DFT results

formula	symmetry	system	functional	remark	result
FeNi5	Cmmm	-	MACE-MPA-0 (machine-learned potential)	-	compression modulus 205 GPa
Cd5ZnS2Te4	P1	point defect Sb(Te) (site 3 of 4), 1 in 8	DFT-HSE06	-	calculated width of the largest electronic gap close to E_F 0.666 eV; calculated energy of the lowest unoccupied state relative to the highest occupied state 0.000 eV
NbAu	Cmme	(100) surface, 3.6 Å film	SevenNet-l3i5 (machine-learned potential)	doubtful	E_surf 1.1 J/m^2
BaSbAsO6	P312	(11-20) surface, 5.1 Å film	r2SCAN+rVV10	-	VBM depth below vacuum 7.4 eV
Hf7C3	R-3m	point defect Nb(Hf) (site 2 of 4), 1 in 28	MS-B86bl	-	density of electronic states g(E) within roughly 0.4 eV on either side of the Fermi level 0.574 states/eV per atom
LaLu3Ni4Sn2	Amm2	-	PET-OMat-S (machine-learned potential)	-	formation energy -0.6 eV per atom
InAl2C	P63/mmc	point defect Ga(In), 1 in 8	DFT-HSE06	-	substitution energy E_sub -0.2 eV
LiTl2TiCl6	-	(10-10) surface slab, about 12 Å thick (on the ordered crystal's own axes)	DFT-PBEsol	-	net magnetic moment μ 0.1 μB per atom
CaPd2SiP	I4mm	neutral point defect Si(Pd), 25-atom cell, from the pure elements	DFT-PBEsol	-	ΔE_f 1.6 eV
TiNbCAs	P-3m1	-	PET-MAD-S 1.6 (machine-learned potential)	-	elastic modulus C44 152.9 GPa; Poisson's ratio (Hill) 0.215; v_L (polycrystal) 6.904 km s⁻¹; transverse sound velocity v_t of the polycrystalline aggregate 4.161 km s⁻¹; θ_D from elastic constants 570.5 K
lutetium fluoride	Pm-3m	neutral point defect V(Lu), 32-atom cell, Lu-rich	MACE-MPA-0 (machine-learned potential)	-	ΔE_f 18.5 eV
Hg4SeS3	Cm	-	DFT-PBEsol	-	mass density 7.743 g/cm3; average distance from each atom to its closest neighbor 2.555 Å; unit cell dimension a 15.53 Å; lattice parameter b 4.202 Å; cell length c 7.272 Å; interaxial angle β in the conventional cell 117.9 degrees
Ta2V2C3	P-1	Hf substituting for Ta, 1 in 10	DFT-r2SCAN	-	density of electronic states g(E) within roughly 0.4 eV on either side of the Fermi level 0.477 states/eV per atom
ScPtPd2	P4/mmm	neutral point defect Pt(Pd), 32-atom cell, from the pure elements	PET-OMAD-S (machine-learned potential)	-	ΔE_f -0.3 eV
FeIr7	I4/mmm	point defect Ru(Fe), 1 in 4	DFT-HSE06	doubtful	total spin magnetic moment of the cell 4.869 μB
CaFe2BiO6	R3	-	DFT-HSE06	-	largest atomic spin magnetic moment 3.938 μB